Relaxed structures from a DFT study of an adatom of Al on free-standing monolayer SnS (puckered)

They can include metastable forms and reference structures, such as a clean host or a free molecule. Learned potentials proposed many of the starting structures, and made any amorphous part.

A slab (AlS50Sn50, net moment 1 μB), relaxed in HSE06:
101
Lattice="19.8228 0 0 0 22.1929 0 0 0 19" pbc="T T F"
Sn 0.016 13.282 7.324
Sn 15.82 13.275 7.324
Sn 0.013 17.689 7.344
Sn 15.825 17.669 7.324
Sn 0.044 4.508 7.437
Sn 0.019 8.918 7.387
Sn 4.037 8.856 7.417
Sn 15.801 8.879 7.38
Sn 4.012 13.291 7.356
Sn 7.949 13.29 7.374
Sn 11.851 13.282 7.354
Sn 11.872 17.743 7.371
Sn 3.98 17.759 7.385
Sn 7.931 17.764 7.389
Sn 7.929 0.02 7.506
Sn 11.915 0.032 7.511
Sn 7.952 8.772 7.47
Sn 11.876 8.79 7.455
Sn 19.783 22.136 7.485
Sn 3.949 22.19 7.515
Sn 15.886 22.155 7.472
Sn 3.938 4.404 7.598
Sn 7.922 4.378 7.585
Sn 11.959 4.37 7.591
Sn 15.921 4.446 7.596
S 17.831 20.337 7.644
S 2.017 11.56 7.732
S 13.834 11.553 7.747
S 17.835 11.561 7.714
S 2.003 15.985 7.738
S 5.957 16.016 7.745
S 9.899 16.002 7.746
S 13.84 15.964 7.723
S 17.834 15.954 7.697
S 2.022 7.194 7.832
S 17.82 7.216 7.791
S 9.895 11.53 7.78
S 5.977 11.554 7.78
S 1.953 20.409 7.791
S 13.89 20.433 7.771
S 5.947 20.45 7.812
S 9.927 20.49 7.839
S 9.92 7.028 7.896
S 5.958 7.057 7.892
S 13.874 7.092 7.877
S 1.902 2.707 8.002
S 5.901 2.659 7.97
S 9.939 2.654 7.954
S 13.982 2.652 7.994
S 17.964 2.786 7.997
S 0.009 13.758 9.843
S 15.84 13.757 9.843
S 19.809 5.208 9.942
S 0.008 9.426 9.899
S 3.992 9.39 9.929
S 15.839 9.412 9.891
S 3.984 13.783 9.876
S 7.933 13.803 9.89
S 11.87 13.777 9.873
S 15.838 18.113 9.864
S 19.807 18.129 9.89
S 3.96 18.199 9.906
S 7.93 18.208 9.912
S 11.901 18.2 9.888
S 15.919 0.289 10.022
S 3.899 0.353 10.042
S 7.918 0.429 10.045
S 7.939 9.334 9.969
S 11.883 9.353 9.955
S 19.723 0.193 10.062
S 11.967 0.431 10.054
S 3.915 4.948 10.102
S 7.932 4.867 10.099
S 11.94 4.878 10.1
S 15.932 5 10.094
Sn 17.826 19.736 10.107
Sn 13.852 15.496 10.249
Sn 17.832 15.48 10.225
Sn 17.811 6.903 10.337
Sn 5.985 11.108 10.309
Sn 9.909 11.089 10.311
Sn 13.844 11.126 10.28
Sn 2.01 11.153 10.265
Sn 17.827 11.16 10.25
Sn 1.999 15.496 10.256
Sn 5.96 15.545 10.269
Sn 9.907 15.54 10.271
Sn 9.919 19.915 10.341
Sn 1.977 19.96 10.316
Sn 5.923 19.956 10.329
Sn 13.893 19.961 10.295
Sn 5.955 6.63 10.428
Sn 9.931 6.601 10.43
Sn 13.898 6.675 10.416
Sn 2.046 6.848 10.371
Sn 5.865 2.088 10.47
Sn 9.934 2.139 10.46
Sn 14.02 2.109 10.491
Sn 1.79 2.226 10.498
Sn 18.463 2.684 10.502
Al 17.716 22.154 11.676

A slab (AlS50Sn50, charge -1), relaxed in r2SCAN+rVV10:
101
Lattice="19.7938 0 0 0 21.7673 0 0 0 19" pbc="T T F"
Sn 3.987 8.714 7.146
Sn 7.936 8.713 7.115
Sn 11.865 8.713 7.112
Sn 15.819 8.713 7.139
Sn 7.933 13.046 7.101
Sn 11.866 13.043 7.095
Sn 0.007 8.732 7.164
Sn 0.007 13.108 7.218
Sn 3.964 13.099 7.175
Sn 15.84 13.093 7.167
Sn 7.921 4.303 7.282
Sn 11.883 4.304 7.279
Sn 0.008 4.4 7.284
Sn 3.994 4.367 7.261
Sn 15.815 4.367 7.255
Sn 7.925 17.454 7.292
Sn 11.876 17.452 7.289
Sn 3.991 17.408 7.394
Sn 15.806 17.393 7.378
Sn 0.006 21.758 7.384
Sn 7.87 21.761 7.437
Sn 11.936 21.761 7.433
Sn 15.937 0.011 7.55
S 9.898 11.244 7.484
S 5.93 11.345 7.536
S 13.872 11.34 7.528
Sn 0.003 17.447 7.49
Sn 3.867 0.005 7.557
S 1.991 7.004 7.616
S 5.948 6.975 7.602
S 9.901 6.976 7.575
S 13.856 6.976 7.596
S 17.817 7.003 7.611
S 17.82 11.349 7.584
S 1.987 11.35 7.589
S 6.001 15.637 7.602
S 13.797 15.627 7.593
S 9.901 15.73 7.629
S 5.932 2.601 7.787
S 9.903 2.574 7.76
S 13.874 2.603 7.782
S 2.001 2.707 7.785
S 17.809 2.707 7.778
S 1.972 15.68 7.764
S 17.83 15.674 7.757
S 9.904 20.058 7.814
S 5.86 20.05 7.9
S 13.948 20.051 7.89
S 17.941 20.059 8.041
S 1.86 20.058 8.054
S 7.919 9.182 9.627
S 11.884 9.181 9.623
S 7.961 13.417 9.614
S 11.841 13.411 9.607
S 0.005 9.189 9.685
S 3.983 9.191 9.66
S 15.822 9.191 9.653
S 3.999 13.474 9.707
S 15.803 13.468 9.699
S 0.005 4.943 9.794
S 3.984 4.906 9.77
S 7.939 4.87 9.773
S 11.868 4.871 9.77
S 15.822 4.906 9.763
S 0.004 13.435 9.758
S 7.932 17.81 9.841
S 11.878 17.812 9.837
S 11.895 0.463 9.949
S 0.008 0.843 9.882
S 4.098 17.568 9.914
S 15.698 17.553 9.898
S 7.916 0.463 9.953
S 15.896 0.57 10.048
Sn 9.902 10.96 10.037
S 3.913 0.568 10.053
Sn 5.985 6.641 10.146
Sn 9.903 6.627 10.125
Sn 13.822 6.643 10.139
Sn 1.999 10.922 10.115
Sn 5.972 10.937 10.078
Sn 13.832 10.938 10.071
Sn 17.805 10.922 10.111
Sn 9.904 15.113 10.134
Sn 13.878 15.281 10.145
S 19.79 17.576 10.1
Sn 2.007 6.67 10.159
Sn 17.797 6.671 10.156
Sn 5.926 15.284 10.152
Sn 5.952 2.228 10.337
Sn 9.905 2.194 10.302
Sn 13.857 2.231 10.332
Sn 17.737 2.496 10.35
Sn 2.007 15.154 10.273
Sn 17.792 15.152 10.268
Sn 9.905 19.534 10.314
Sn 2.073 2.493 10.354
Sn 5.88 19.423 10.385
Sn 13.932 19.423 10.375
Sn 1.65 19.538 10.567
Sn 18.125 19.531 10.555
Al 19.774 21.41 11.905

A slab (AlS50Sn50, charge -1), relaxed in r2SCAN+rVV10:
101
Lattice="19.7938 0 0 0 21.7673 0 0 0 19" pbc="T T F"
Sn 0.033 8.713 7.141
Sn 3.984 8.714 7.111
Sn 7.914 8.712 7.112
Sn 11.866 8.714 7.143
Sn 3.98 13.047 7.1
Sn 7.914 13.044 7.097
Sn 15.845 8.732 7.165
Sn 0.009 13.097 7.173
Sn 11.887 13.095 7.173
Sn 15.845 13.108 7.221
Sn 3.969 4.302 7.278
Sn 7.932 4.303 7.28
Sn 0.041 4.369 7.254
Sn 11.862 4.365 7.259
Sn 15.848 4.4 7.283
Sn 3.97 17.454 7.294
Sn 7.923 17.452 7.293
Sn 0.038 17.403 7.39
Sn 11.853 17.397 7.389
Sn 3.917 21.76 7.435
Sn 7.982 21.759 7.438
Sn 15.845 21.758 7.381
S 5.946 11.245 7.482
S 1.976 11.343 7.532
S 9.918 11.342 7.532
Sn 15.844 17.442 7.495
Sn 11.983 0.007 7.556
Sn 19.711 0.007 7.552
S 1.996 6.976 7.597
S 5.949 6.976 7.572
S 9.903 6.975 7.598
S 13.862 7.004 7.614
S 17.829 7.004 7.613
S 13.864 11.35 7.589
S 17.825 11.35 7.588
S 2.047 15.635 7.602
S 9.843 15.629 7.599
S 5.947 15.73 7.631
S 1.978 2.602 7.782
S 5.951 2.574 7.76
S 9.922 2.601 7.785
S 13.855 2.704 7.781
S 17.843 2.709 7.781
S 13.875 15.674 7.765
S 17.812 15.676 7.767
S 5.949 20.057 7.817
S 9.993 20.049 7.899
S 1.907 20.051 7.898
S 13.99 20.06 8.047
S 17.701 20.056 8.043
S 3.966 9.181 9.623
S 7.93 9.18 9.624
S 4.006 13.416 9.613
S 7.887 13.412 9.609
S 0.029 9.189 9.655
S 11.867 9.191 9.656
S 15.845 9.189 9.686
S 0.046 13.471 9.706
S 11.848 13.469 9.706
S 0.031 4.908 9.763
S 3.985 4.871 9.769
S 7.914 4.871 9.771
S 11.869 4.904 9.767
S 15.846 4.942 9.793
S 15.844 13.432 9.762
S 3.975 17.811 9.843
S 7.92 17.81 9.842
S 15.855 0.843 9.88
S 0.143 17.569 9.911
S 11.741 17.551 9.909
S 3.961 0.464 9.951
S 7.939 0.464 9.953
S 19.754 0.569 10.049
Sn 5.948 10.96 10.035
S 11.942 0.569 10.053
Sn 2.031 6.643 10.141
Sn 5.948 6.628 10.122
Sn 9.868 6.641 10.142
Sn 2.018 10.936 10.074
Sn 9.877 10.937 10.074
Sn 13.851 10.921 10.115
Sn 17.84 10.92 10.114
Sn 5.949 15.112 10.135
S 15.843 17.574 10.105
Sn 13.845 6.67 10.158
Sn 17.849 6.67 10.157
Sn 1.97 15.282 10.153
Sn 9.922 15.282 10.152
Sn 1.997 2.231 10.332
Sn 5.949 2.196 10.303
Sn 9.903 2.231 10.335
Sn 13.838 15.149 10.274
Sn 17.848 15.149 10.275
Sn 5.947 19.534 10.318
Sn 13.786 2.492 10.351
Sn 17.915 2.496 10.351
Sn 1.923 19.425 10.384
Sn 9.975 19.419 10.384
Sn 14.181 19.533 10.562
Sn 17.498 19.534 10.557
Al 15.843 21.409 11.903

A slab (AlS50Sn50, charge -1), relaxed in r2SCAN+rVV10:
101
Lattice="19.7938 0 0 0 21.7673 0 0 0 19" pbc="T T F"
Sn 11.819 12.942 7.139
Sn 7.925 8.683 7.227
Sn 11.853 8.679 7.196
Sn 15.827 8.705 7.212
Sn 15.801 12.987 7.178
Sn 11.878 4.324 7.349
Sn 4.035 4.386 7.332
Sn 0.02 8.737 7.268
Sn 3.989 8.708 7.286
Sn 7.903 13.034 7.26
Sn 0.015 13.088 7.309
Sn 3.954 13.115 7.339
Sn 15.791 17.186 7.319
Sn 0.04 0.012 7.446
Sn 15.925 0.016 7.402
Sn 7.928 4.301 7.367
Sn 0.045 4.411 7.36
Sn 15.843 4.371 7.352
Sn 11.865 17.413 7.369
Sn 7.9 17.471 7.434
Sn 11.922 0.029 7.467
Sn 7.856 21.751 7.525
S 9.834 11.195 7.593
S 13.78 11.195 7.553
S 17.833 11.306 7.637
S 13.732 15.528 7.609
Sn 19.709 17.338 7.599
Sn 3.929 17.468 7.593
S 9.867 6.918 7.674
S 13.869 6.949 7.666
S 1.99 6.977 7.725
S 5.945 6.953 7.731
S 17.834 6.995 7.698
S 2.014 11.326 7.718
S 5.912 11.331 7.684
S 17.744 15.439 7.724
S 9.892 15.732 7.748
S 13.988 20.053 7.729
Sn 3.831 21.693 7.677
S 9.921 2.561 7.831
S 13.883 2.626 7.848
S 5.958 15.699 7.767
S 5.936 2.584 7.853
S 2.042 2.734 7.85
S 17.845 2.671 7.86
S 1.952 15.668 7.874
S 9.922 20.071 7.881
S 17.86 20.104 7.936
S 5.863 20.027 8.031
S 1.791 20.018 8.302
S 11.807 13.332 9.65
S 7.9 9.141 9.746
S 11.849 9.104 9.704
S 15.823 9.177 9.721
S 15.7 13.291 9.684
S 11.889 4.855 9.85
S 0.003 9.185 9.788
S 3.974 9.151 9.807
S 7.936 13.427 9.769
S 19.789 13.417 9.846
S 15.706 17.407 9.836
S 7.945 4.817 9.869
S 3.999 4.891 9.855
S 15.847 4.885 9.86
S 19.787 4.901 9.878
S 3.974 13.506 9.867
S 11.96 17.877 9.929
S 11.949 0.438 9.999
S 7.938 0.461 10.038
S 15.883 0.589 9.978
S 0.088 0.794 9.95
S 7.966 17.84 9.978
S 3.946 0.571 10.136
Sn 9.906 10.893 10.146
Sn 13.835 10.945 10.118
S 19.488 17.368 10.13
S 4.034 17.617 10.112
Sn 9.907 6.607 10.22
Sn 13.838 6.651 10.212
Sn 17.805 6.677 10.239
Sn 1.988 10.915 10.239
Sn 5.963 10.905 10.216
Sn 17.79 10.947 10.177
Sn 9.905 15.067 10.235
Sn 13.883 15.133 10.167
Sn 14.073 19.343 10.162
Sn 2.025 6.644 10.261
Sn 6.004 6.605 10.27
Sn 17.801 15.2 10.31
Sn 5.871 15.333 10.31
Sn 5.975 2.248 10.402
Sn 9.929 2.177 10.369
Sn 13.815 2.278 10.396
Sn 2.108 2.47 10.404
Sn 17.851 2.499 10.4
Sn 1.942 15.203 10.388
Sn 9.929 19.595 10.391
Sn 18.152 19.651 10.439
Sn 5.863 19.418 10.528
Sn 1.229 20.201 10.804
Al 15.882 20.865 11.861

A slab (AlS50Sn50, charge -1, net moment 2 μB), relaxed in r2SCAN+rVV10:
101
Lattice="19.7938 0 0 0 21.7673 0 0 0 19" pbc="T T F"
Sn 3.971 8.707 7.228
Sn 7.922 8.702 7.189
Sn 11.867 8.702 7.189
Sn 15.82 8.706 7.227
Sn 7.929 13.002 7.172
Sn 11.862 13 7.171
Sn 7.913 4.296 7.331
Sn 11.877 4.298 7.33
Sn 0 4.392 7.316
Sn 3.987 4.364 7.298
Sn 15.805 4.367 7.298
Sn -0.001 8.725 7.253
Sn -0.001 13.113 7.331
Sn 3.942 13.094 7.292
Sn 15.848 13.091 7.29
Sn 7.923 17.406 7.355
Sn 11.868 17.406 7.354
Sn 0.001 21.708 7.432
Sn 3.996 17.358 7.476
Sn 15.794 17.353 7.472
Sn 7.865 21.736 7.478
Sn 11.927 21.737 7.478
Sn 15.91 0.002 7.555
S 9.894 6.969 7.64
S 9.895 11.195 7.552
S 5.903 11.331 7.625
S 13.886 11.327 7.624
Sn 19.79 17.511 7.64
Sn 3.879 21.763 7.561
S 1.979 6.988 7.685
S 5.932 6.963 7.668
S 13.858 6.963 7.667
S 17.813 6.988 7.686
S 1.971 11.344 7.696
S 17.82 11.343 7.695
S 6.012 15.592 7.685
S 13.778 15.589 7.683
S 9.896 15.685 7.707
S 5.929 2.591 7.828
S 9.896 2.565 7.802
S 13.862 2.596 7.827
S 2 2.697 7.801
S 17.793 2.697 7.799
S 1.946 15.698 7.875
S 17.843 15.692 7.873
S 5.861 20.021 7.946
S 9.897 20.041 7.863
S 13.933 20.022 7.943
S 1.915 20.053 8.118
S 17.873 20.06 8.112
S 3.968 9.166 9.746
S 7.901 9.156 9.701
S 11.888 9.154 9.702
S 15.823 9.165 9.745
S 7.97 13.353 9.682
S 11.82 13.351 9.681
S 7.931 4.85 9.826
S -0.001 4.9 9.835
S 3.975 4.875 9.814
S 11.859 4.852 9.825
S 15.817 4.877 9.814
S -0.001 9.164 9.779
S 3.976 13.478 9.827
S 15.814 13.474 9.825
S -0.001 0.836 9.875
S -0.002 13.44 9.871
S 7.937 17.794 9.902
S 11.858 17.794 9.901
S 7.909 0.449 9.993
S 11.885 0.45 9.992
S 4.157 17.484 10.003
S 15.636 17.481 9.999
S 3.916 0.544 10.065
S 15.875 0.549 10.06
Sn 9.894 10.946 10.112
Sn 1.996 6.628 10.224
Sn 5.97 6.616 10.208
Sn 9.895 6.611 10.187
Sn 13.82 6.619 10.207
Sn 17.795 6.629 10.225
Sn 1.99 10.896 10.216
Sn 5.965 10.911 10.164
Sn 13.825 10.911 10.165
Sn 17.8 10.895 10.216
Sn 9.896 15.063 10.21
Sn 5.934 15.255 10.247
Sn 13.857 15.252 10.245
S 19.785 17.781 10.216
Sn 9.896 2.186 10.342
Sn 5.952 2.218 10.373
Sn 13.84 2.222 10.372
Sn 2.075 2.448 10.374
Sn 17.718 2.449 10.373
Sn 1.989 15.174 10.377
Sn 17.799 15.174 10.376
Sn 5.901 19.41 10.434
Sn 13.896 19.411 10.431
Sn 9.898 19.525 10.366
Sn 17.836 19.588 10.645
Sn 1.942 19.582 10.651
Al 19.788 21.32 11.829

A slab (AlS50Sn50, charge -1), relaxed in HSE06:
101
Lattice="19.8228 0 0 0 22.1929 0 0 0 19" pbc="T T F"
Sn 11.835 13.151 7.132
Sn 7.932 8.846 7.244
Sn 11.877 8.847 7.219
Sn 15.857 8.876 7.246
Sn 15.825 13.234 7.207
Sn 0.018 8.906 7.306
Sn 3.984 8.875 7.314
Sn 7.915 13.253 7.262
Sn 0.014 13.357 7.35
Sn 15.79 17.478 7.302
Sn 15.949 0 7.431
Sn 7.948 4.392 7.38
Sn 11.9 4.409 7.375
Sn 0.042 4.501 7.392
Sn 4.047 4.482 7.357
Sn 15.865 4.46 7.387
Sn 3.955 13.37 7.371
Sn 11.88 17.714 7.36
Sn 7.922 17.784 7.436
Sn 0.054 0.017 7.45
Sn 11.942 0.015 7.478
S 9.844 11.402 7.544
S 13.809 11.42 7.514
Sn 7.861 22.168 7.544
S 9.883 7.085 7.642
S 13.903 7.112 7.644
S 17.869 11.561 7.62
S 13.731 15.82 7.553
Sn 19.726 17.666 7.616
Sn 3.954 17.789 7.625
S 1.986 7.134 7.704
S 5.941 7.115 7.698
S 17.866 7.155 7.684
S 2.014 11.584 7.705
S 5.906 11.57 7.655
S 17.77 15.764 7.682
S 5.982 16.016 7.729
S 9.905 16.038 7.707
S 14.008 20.46 7.717
Sn 3.852 22.126 7.704
S 9.94 2.649 7.8
S 5.957 2.68 7.826
S 13.906 2.706 7.831
S 17.867 2.748 7.841
S 2.048 2.822 7.818
S 9.936 20.495 7.84
S 1.953 16.01 7.854
S 17.909 20.535 7.911
S 5.873 20.439 8.018
S 1.804 20.47 8.304
S 11.814 13.571 9.634
S 11.87 9.3 9.717
S 15.855 9.385 9.747
S 15.71 13.568 9.702
S 7.902 9.334 9.755
S 0.005 9.391 9.816
S 3.971 9.35 9.827
S 7.959 13.673 9.759
S 15.687 17.715 9.808
S 0.096 0.836 9.945
S 4.003 5.011 9.872
S 7.959 4.951 9.872
S 11.91 4.982 9.866
S 15.874 5.003 9.886
S 19.816 5.011 9.903
S 19.817 13.735 9.877
S 3.983 13.812 9.891
S 11.976 18.245 9.908
S 7.955 0.506 10.042
S 11.953 0.478 9.997
S 15.902 0.588 9.994
S 8.005 18.198 9.971
S 3.967 0.639 10.144
Sn 9.917 11.094 10.093
Sn 13.853 11.151 10.072
Sn 17.817 11.158 10.147
Sn 13.878 15.399 10.108
S 19.475 17.733 10.136
S 4.108 17.927 10.135
Sn 14.11 19.675 10.124
Sn 6.011 6.733 10.227
Sn 9.923 6.737 10.18
Sn 2.023 6.761 10.231
Sn 13.86 6.772 10.179
Sn 17.835 6.789 10.214
Sn 1.991 11.122 10.213
Sn 5.969 11.104 10.176
Sn 9.921 15.316 10.181
Sn 9.941 2.221 10.33
Sn 17.818 15.531 10.268
Sn 5.897 15.631 10.27
Sn 9.96 19.963 10.339
Sn 6 2.304 10.367
Sn 13.83 2.297 10.361
Sn 2.119 2.525 10.364
Sn 17.867 2.518 10.365
Sn 1.951 15.503 10.359
Sn 18.196 20.021 10.403
Sn 5.903 19.759 10.502
Sn 1.21 20.679 10.798
Al 15.91 21.221 11.868

A slab (AlS50Sn50, charge -1, net moment 2 μB), relaxed in HSE06:
101
Lattice="19.8228 0 0 0 22.1929 0 0 0 19" pbc="T T F"
Sn -0.001 8.882 7.244
Sn 3.976 8.863 7.217
Sn 7.93 8.874 7.18
Sn 11.888 8.874 7.179
Sn 15.844 8.863 7.215
Sn 7.941 13.235 7.18
Sn 11.879 13.234 7.179
Sn 4.008 4.442 7.319
Sn 15.812 4.442 7.316
Sn 0 4.478 7.335
Sn -0.001 13.363 7.347
Sn 3.943 13.357 7.316
Sn 15.877 13.356 7.314
Sn 7.939 4.361 7.351
Sn 11.879 4.362 7.35
Sn 7.943 17.724 7.423
Sn 11.877 17.724 7.423
S 9.91 11.414 7.484
Sn 15.804 17.671 7.549
Sn -0.001 22.156 7.49
S 1.977 7.14 7.628
S 5.938 7.12 7.611
S 13.882 7.12 7.609
S 17.844 7.14 7.626
S 9.909 7.152 7.59
S 1.975 11.594 7.647
S 5.894 11.579 7.575
S 13.925 11.578 7.574
S 17.846 11.594 7.646
Sn 4.016 17.673 7.55
Sn 7.87 22.13 7.568
Sn 11.95 22.129 7.567
Sn 3.902 22.181 7.628
Sn 15.917 22.182 7.625
S 6.031 15.901 7.676
S 13.789 15.901 7.675
S 9.91 15.994 7.711
Sn 19.82 17.865 7.708
S 9.91 2.622 7.806
S 5.954 2.673 7.824
S 13.865 2.674 7.821
S 2.007 2.78 7.789
S 17.813 2.78 7.786
S 1.937 16.038 7.876
S 17.882 16.035 7.875
S 9.91 20.44 7.906
S 5.858 20.418 8.008
S 13.963 20.418 8.007
S 1.915 20.5 8.141
S 17.904 20.502 8.137
S 3.965 9.356 9.725
S 7.9 9.361 9.684
S 11.919 9.359 9.683
S 15.855 9.356 9.723
S 7.99 13.576 9.684
S 11.83 13.576 9.683
S -0.002 5.028 9.836
S 3.982 5.006 9.819
S 7.951 4.995 9.827
S 11.869 4.996 9.826
S 15.838 5.007 9.815
S -0.002 9.361 9.76
S 3.973 13.764 9.849
S 15.846 13.762 9.848
S 19.82 0.902 9.918
S -0.001 13.702 9.88
Sn 9.91 11.166 10.039
S 7.953 18.134 9.968
S 11.869 18.134 9.967
S 7.921 0.49 10.063
S 11.9 0.49 10.062
S 3.933 0.625 10.108
S 15.886 0.626 10.104
Sn 5.985 6.759 10.145
Sn 9.91 6.758 10.132
Sn 13.835 6.76 10.143
Sn 5.966 11.107 10.103
Sn 13.853 11.107 10.102
S 4.199 17.761 10.074
S 15.623 17.76 10.073
Sn 2.002 6.763 10.163
Sn 17.818 6.763 10.161
Sn 1.991 11.095 10.154
Sn 17.829 11.095 10.153
Sn 9.91 15.284 10.192
Sn 5.944 15.54 10.23
Sn 13.876 15.539 10.229
Sn 9.91 2.224 10.345
Sn 2.093 2.533 10.347
Sn 17.725 2.536 10.344
S 19.817 18.188 10.279
Sn 5.976 2.28 10.368
Sn 13.844 2.281 10.365
Sn 1.985 15.447 10.361
Sn 17.834 15.446 10.36
Sn 9.911 19.867 10.395
Sn 5.89 19.723 10.477
Sn 13.933 19.723 10.476
Sn 1.943 19.977 10.664
Sn 17.872 19.983 10.661
Al -0.001 21.733 11.821

A slab (AlS50Sn50, charge -2, net moment 1 μB), relaxed in r2SCAN+rVV10:
101
Lattice="19.7938 0 0 0 21.7673 0 0 0 19" pbc="T T F"
Sn 7.897 12.954 7.007
Sn 3.956 8.683 7.095
Sn 7.918 8.663 7.073
Sn 11.869 8.712 7.133
Sn 3.956 13.023 7.098
Sn 19.79 8.726 7.185
Sn 15.816 8.753 7.211
Sn 11.876 13.082 7.182
Sn 15.84 13.197 7.344
Sn 19.77 13.162 7.303
Sn 7.938 4.249 7.409
Sn 3.975 4.284 7.418
Sn 11.868 4.286 7.433
Sn 15.79 4.388 7.421
Sn 19.792 4.382 7.409
S 5.906 11.178 7.405
S 9.914 11.252 7.438
S 1.932 11.356 7.544
Sn 3.961 17.397 7.538
Sn 7.913 17.427 7.452
S 5.909 6.936 7.575
S 1.95 6.963 7.637
S 9.929 6.952 7.598
S 13.889 11.382 7.599
Sn 11.835 17.364 7.576
S 13.856 7.001 7.672
S 17.8 7.011 7.675
S 17.799 11.384 7.654
S 9.809 15.606 7.658
S 5.973 15.66 7.652
S 2.023 15.599 7.828
Sn 0.03 17.427 7.803
Sn 7.951 21.716 7.803
Sn 19.768 21.712 7.783
S 13.855 15.676 7.925
Sn 3.856 21.714 7.888
S 1.953 2.64 8.021
S 5.948 2.566 7.984
S 9.909 2.559 8.009
S 13.866 2.65 8.049
S 17.783 2.748 7.99
Sn 15.802 17.537 7.96
Sn 15.871 21.585 7.951
Sn 12.046 21.669 7.979
S 17.792 15.729 8.055
S 5.885 20.049 8.208
S 9.981 20.03 8.267
S 1.866 20.065 8.548
S 17.914 20.064 8.683
S 13.957 20.012 8.777
S 7.867 13.267 9.499
S 3.941 9.179 9.585
S 7.92 9.154 9.554
S 11.866 9.225 9.626
S 4.047 13.307 9.6
S 0.011 9.216 9.687
S 15.818 9.224 9.717
S 11.795 13.356 9.688
S 7.915 4.973 9.849
S 0.033 13.405 9.84
S 3.966 4.942 9.879
S 11.858 4.959 9.894
S 15.816 5.027 9.902
S 19.79 5.007 9.886
S 15.815 13.434 9.887
Sn 5.956 10.993 9.981
Sn 9.868 11.015 10.009
S 7.895 17.674 10.025
Sn 5.964 6.754 10.138
Sn 2.017 10.973 10.087
Sn 13.814 10.997 10.132
S 11.645 17.35 10.086
S 4.067 17.489 10.06
S 19.716 0.893 10.215
Sn 2.02 6.764 10.189
Sn 9.864 6.757 10.159
Sn 13.803 6.769 10.223
Sn 17.807 6.788 10.227
Sn 17.815 10.967 10.171
Sn 5.93 15.064 10.166
Sn 9.897 15.11 10.207
S 7.922 0.513 10.291
S 3.966 0.635 10.349
S 15.872 0.916 10.297
S 0.2 17.287 10.333
S 11.882 0.645 10.423
Sn 1.998 15.201 10.386
Sn 5.995 2.309 10.55
Sn 17.832 15.115 10.533
Sn 13.896 15.292 10.477
S 15.717 17.401 10.501
Sn 9.851 2.313 10.576
Sn 2.118 2.511 10.569
Sn 13.718 2.543 10.614
Sn 17.826 2.749 10.56
Sn 5.871 19.266 10.635
Sn 9.946 19.225 10.685
Sn 1.662 19.326 11.013
Sn 18.669 20.416 11.118
Sn 14.083 19.32 11.29
Al 16.149 21.106 11.993

A slab (AlS50Sn50, charge -2, net moment 1 μB), relaxed in r2SCAN+rVV10:
101
Lattice="19.7938 0 0 0 21.7673 0 0 0 19" pbc="T T F"
Sn 3.982 8.729 7.127
Sn 7.958 8.698 7.089
Sn 11.885 8.721 7.126
Sn 7.866 13.032 7.086
Sn 11.834 13.02 7.089
Sn 4.063 4.404 7.234
Sn -0.002 8.748 7.17
Sn 15.824 8.753 7.173
Sn 3.922 13.077 7.173
Sn 15.79 13.084 7.182
Sn 7.997 4.31 7.291
Sn 0.034 4.431 7.291
Sn 19.769 13.131 7.256
Sn 7.86 17.43 7.337
Sn 0.039 0.078 7.432
Sn 11.923 4.302 7.355
Sn 15.853 4.359 7.354
Sn 11.798 17.336 7.385
S 5.86 11.271 7.492
S 9.839 11.266 7.467
S 13.793 11.264 7.515
Sn 3.889 17.505 7.528
S 1.966 6.988 7.595
S 5.959 6.991 7.575
S 9.912 6.95 7.582
S 13.875 6.994 7.627
S 17.81 7.019 7.64
S 1.96 11.337 7.581
S 17.812 11.351 7.587
S 9.777 15.606 7.587
S 5.894 15.711 7.647
Sn 15.747 17.339 7.562
Sn 19.688 17.352 7.628
Sn 7.944 21.73 7.564
Sn 12.012 21.7 7.647
Sn 15.885 21.702 7.561
Sn 3.903 21.75 7.587
S 13.768 15.566 7.692
S 5.987 2.627 7.776
S 9.957 2.573 7.84
S 2.053 2.765 7.769
S 17.705 15.521 7.799
S 1.944 15.677 7.805
S 13.912 2.618 7.912
S 17.853 2.688 7.853
S 9.967 20.029 7.983
S 5.895 20.05 7.99
S 17.92 20.121 8.004
S 13.996 20.004 8.186
S 1.859 20.099 8.201
S 3.955 9.158 9.636
S 7.911 9.179 9.59
S 11.839 9.178 9.623
S 7.838 13.372 9.584
S 11.774 13.372 9.595
S 4.019 4.954 9.735
S 0 9.206 9.682
S 15.819 9.228 9.68
S 15.71 13.316 9.695
S 3.967 13.443 9.697
S 7.955 4.901 9.771
S 11.903 4.906 9.836
S 15.858 4.939 9.849
S 0.014 4.951 9.796
S 0.015 13.418 9.79
S 0.134 0.824 9.941
S 11.708 17.469 9.906
S 7.892 17.747 9.89
S 3.991 0.647 10.044
Sn 5.967 10.95 10.037
Sn 9.901 10.969 10.026
S 3.98 17.665 10.037
S 7.949 0.506 10.054
S 11.94 0.515 10.143
S 15.967 0.655 10.079
Sn 2.043 6.709 10.135
Sn 6.013 6.689 10.123
Sn 9.921 6.681 10.132
Sn 1.993 10.928 10.109
Sn 13.842 11.019 10.074
Sn 17.795 10.987 10.12
Sn 9.892 15.154 10.13
S 15.68 17.378 10.099
Sn 13.855 6.7 10.172
Sn 17.832 6.715 10.181
Sn 5.905 15.209 10.169
S 19.55 17.33 10.17
Sn 6.019 2.316 10.331
Sn 2.14 2.531 10.324
Sn 1.978 15.181 10.309
Sn 13.873 15.18 10.253
Sn 9.924 2.235 10.39
Sn 17.897 2.528 10.413
Sn 17.822 15.223 10.368
Sn 9.947 19.326 10.44
Sn 13.844 2.322 10.462
Sn 5.843 19.39 10.471
Sn 18.397 19.702 10.49
Sn 14.092 19.351 10.691
Sn 1.466 20.248 10.721
Al 16.215 20.899 11.914
